Mg2SBr2 (space group R-3m) was studied in r2SCAN+rVV10, where its mean Bader charge (Mg) equals 1.71 e, its mean Bader charge (S) equals -1.72 e and its mean Bader charge (Br) equals -0.85 e.
Ta4Nb3Pt intermetallic (space group P4/mmm) was studied in r²SCAN, where its mean Bader charge (Ta) equals 0.31 e, its mean Bader charge (Nb) equals 0.17 e and its mean Bader charge (Pt) equals -1.74 e.
Within r²SCAN, the potassium strontium chromium oxide K2SrCr2O8 (space group R-3m) is found to have a mean Bader charge (K) of 0.88 e, a mean Bader charge (Sr) of 1.71 e, a mean Bader charge (Cr) of 2.18 e and a mean Bader charge (O) of -0.98 e.
the barium scandium zirconium oxide Ba3Sc2ZrO9 (space group P-3m1) was studied in r²SCAN, where its mean Bader charge (Ba) equals 1.58 e, its mean Bader charge (Sc) equals 2.09 e, its mean Bader charge (Zr) equals 2.62 e and its mean Bader charge (O) equals -1.28 e.